Calculated properties

Q: What does SevenNet-0 (machine-learned potential) give for corundum-type V2O3 [R-3c] (+0.8% [0001] uniaxial strain)?
A: The frequency of the lowest Γ-point optical mode (negative values denote imaginary frequencies) is 107.1 1/cm.

Q: What does DFT-PBEsol give for MgAl2GeN4 [I-42m]?
A: The frequency of the lowest Γ-point optical mode (negative values denote imaginary frequencies) is 279.4 1/cm, the average high-frequency dielectric constant is 4.900, the n_∞ (orientational average) is 2.214 and the refractive index difference n_e − n_o is 0.052.

Task: estimate the N12 result for Cd3Hg2S4Te [Imm2] (4 GPa).
Answer: frequency of the lowest Γ-point optical mode (negative values denote imaginary frequencies) 17.34 1/cm

Q: What does DFT-PBEsol give for Li2ZrO3 [Cmmm]?
A: The frequency of the lowest Γ-point optical mode (negative values denote imaginary frequencies) is 222.5 1/cm.

Task: estimate the DFT-PBEsol result for In2Ga2AsP2Sb [P2] (+2% equibiaxial strain in (100)).
Answer: frequency of the lowest Γ-point optical mode (negative values denote imaginary frequencies) 53.03 1/cm

Q: What does DFT (LDA) give for WMo3S8 [P-6m2]?
A: The frequency of the lowest Γ-point optical mode (negative values denote imaginary frequencies) is 30.77 1/cm.

Task: estimate the BEEF-vdW result for stannite Cu2CdSnTe4.
Answer: frequency of the lowest Γ-point optical mode (negative values denote imaginary frequencies) 37.39 1/cm

Q: What does vdW-DF-C09 give for MgTi2O4 spinel [Fd-3m]?
A: The frequency of the lowest Γ-point optical mode (negative values denote imaginary frequencies) is 166.0 1/cm.

Q: What does Stillinger-Weber (force field) give for HgZnSSe [P63mc]?
A: The frequency of the lowest Γ-point optical mode (negative values denote imaginary frequencies) is 40.18 1/cm.

Task: estimate the DFT-PBEsol result for Sc2NbB6 [P6/mmm].
Answer: frequency of the lowest Γ-point optical mode (negative values denote imaginary frequencies) 278.5 1/cm, phonon-limited basal-plane resistivity at 300 K 7.336 μΩ cm, ρ_ph(300 K) along c 8.902 μΩ cm, electron-phonon coupling constant λ 0.219 and mean free path of electrons at 300 K 19.98 nm

Task: estimate the PET-OMat-S (machine-learned potential) result for HfTiMoPd [F-43m].
Answer: frequency of the lowest Γ-point optical mode (negative values denote imaginary frequencies) 151.2 1/cm

Q: What does DFT-r2SCAN give for NbMo2 [Cmcm] (6 GPa)?
A: The frequency of the lowest Γ-point optical mode (negative values denote imaginary frequencies) is 146.0 1/cm.

Task: estimate the DFT-PBEsol result for HfW2C2 [R-3m].
Answer: frequency of the lowest Γ-point optical mode (negative values denote imaginary frequencies) 91.33 1/cm, phonon-limited basal-plane resistivity at 300 K 16.96 μΩ cm, ρ_ph(300 K) along c 16.26 μΩ cm, electron-phonon coupling constant λ 0.615 and mean free path of electrons at 300 K 5.241 nm

Q: What does DFT-r2SCAN give for orthorhombic MgSiN2 ((001) in-plane biaxial strain of +1.6%, no out-of-plane cell relaxation)?
A: The frequency of the lowest Γ-point optical mode (negative values denote imaginary frequencies) is 226.2 1/cm, the average high-frequency dielectric constant is 4.115 and the n_∞ (orientational average) is 2.029.

Task: estimate the DFT-r2SCAN result for MgZnHfTiN4 [P2/m] (+1.2% biaxial strain in the (001) plane).
Answer: frequency of the lowest Γ-point optical mode (negative values denote imaginary frequencies) -224.1 1/cm

Task: estimate the PET-MAD-S 1.6 (machine-learned potential) result for InTiZnGa [Pmmm].
Answer: frequency of the lowest Γ-point optical mode (negative values denote imaginary frequencies) 99.57 1/cm

Task: estimate the HSE06+D3 result for ZnBr2 [P-3m1].
Answer: frequency of the lowest Γ-point optical mode (negative values denote imaginary frequencies) 74.05 1/cm

Task: estimate the DFT-r2SCAN result for KVF2Cl2 [P4/mmm].
Answer: frequency of the lowest Γ-point optical mode (negative values denote imaginary frequencies) 62.84 1/cm

Task: estimate the DFT-r2SCAN result for SrPtAs2O8 [C2/m] (using the BaPtAs2O8 cell parameters).
Answer: frequency of the lowest Γ-point optical mode (negative values denote imaginary frequencies) 15.89 1/cm, average high-frequency dielectric constant 3.765 and n_∞ (orientational average) 1.940

Q: What does DFT-r2SCAN give for Cu2HgZrSe2Te2 [Fmm2] (+2% biaxial strain in the (100) plane)?
A: The frequency of the lowest Γ-point optical mode (negative values denote imaginary frequencies) is 25.19 1/cm.

Task: estimate the DFT-PBEsol result for Sc2SnO [R-3m].
Answer: frequency of the lowest Γ-point optical mode (negative values denote imaginary frequencies) 102.5 1/cm, phonon-limited basal-plane resistivity at 300 K 16.77 μΩ cm, ρ_ph(300 K) along c 68.26 μΩ cm, electron-phonon coupling constant λ 0.501 and mean free path of electrons at 300 K 6.183 nm

Q: What does SevenNet-0 (machine-learned potential) give for Ga2Al2B3P7 [Imm2]?
A: The frequency of the lowest Γ-point optical mode (negative values denote imaginary frequencies) is 58.93 1/cm.

Task: estimate the PET-OMAD-S+D3(BJ) (machine-learned potential) result for ScVO4 [P2/c].
Answer: frequency of the lowest Γ-point optical mode (negative values denote imaginary frequencies) 135.5 1/cm, average lattice thermal conductivity at 300 K 5.653 W m⁻¹ K⁻¹ and direction-averaged lattice contribution to the thermal conductivity at 300 K with every element isotopically pure 5.655 W m⁻¹ K⁻¹

Q: What does DFT-PBEsol give for K2Na2MgZn3P4 [Fmm2] (+1% [100] uniaxial strain)?
A: The frequency of the lowest Γ-point optical mode (negative values denote imaginary frequencies) is 95.46 1/cm.